Task: estimate the GGA-PBEsol result for SnGeS4 (Pc).
Answer: CBM effective mass 0.33 m₀

Q: What does r2SCAN meta-GGA give for Rb2NbCl3F (Immm)?
A: The electronic density of states near the Fermi level (within about 0.2 eV) is 0.668 states/eV per atom.